| Formula | Space group | Theory | Electron effective mass [electron masses] |
|---|---|---|---|
| CaFeAmO₄ | Cmc2₁ | r²SCAN+U | 7.40 |
| Mn(SO4)Cl | C2/c | r²SCAN+U | 5.80 |
| Na2Pb3USe6 | C2/m | r²SCAN+rVV10 | 12.00 |
| popovite (Cu₅O₂(AsO₄)₂) | - | r²SCAN | 3.20 |
| Rb₂KAgO₂ | Pnnm | r²SCAN+rVV10 | 0.76 |
| Cs₂SrCoF₆ | Fm3̄m | r²SCAN+U | 42.00 |
| LaAlS₃ | P2₁/c | r²SCAN | 0.92 |
| SrAuF₆ | P1̄ | r²SCAN | 25.00 |
| Cs₂MgVCl₆ | P3̄m1 | r²SCAN+U+rVV10 | 8.50 |
| KTc(SO4)2 | R-3 | r²SCAN | 10.00 |
| Li₃CeU₂Se₆ | C2/m | r²SCAN | 0.39 |
| CsNa₂CuS₂ | I4/mmm | r²SCAN+rVV10 | 0.37 |
| Pr₂Nb₂O₇Cl₂ | C2/m | r²SCAN | 3.90 |
| P₂O₃ | P2₁/c | r²SCAN+rVV10 | 2.20 |
| Zn3(PO4)2 | P21/c | r²SCAN | 0.43 |
| TlGaSe2 | I4/mcm | r²SCAN+rVV10 | 0.37 |